crystal, symmetry, theory, electron density of states mass [m_e], effective density of conduction states at 300 K [per cm³], distance to the next conduction band [eV], hole mass [m_e], hole density of states mass [m_e], effective density of valence states at 300 K [per cm³]
FrLiTe, #129, r2SCAN+rVV10, 0.25, 3.1e+18, 0.02, 1.1, 2.1, 7.5e+19